rev-vdW-DF2 predicts that the reaction Cu(P(CH3)3)(Cp)* + H* → Cu(P(CH3)3)* + CpH* on Al-terminated θ-CuAl2(001) precovered with 16.4 H per nm² (1.83 nm² cell) (remark: the barrier may be too high, as the path starts above the reactants' lowest state; the surface itself rearranges; the layer rearranges into a higher form than its reference, and a lower one may exist; may include a further rebuilding of the surface; DFT didn't follow the whole path) has a Cu-C bond length in the transition state (breaking bond) of 2.12 Å, a C···H distance in the TS geometry (bond making) of 3.13 Å, a TS imaginary mode frequency with a frozen slab (absolute value) of 23 cm-1 and a ZPVE correction to the forward barrier height of -0.05 eV.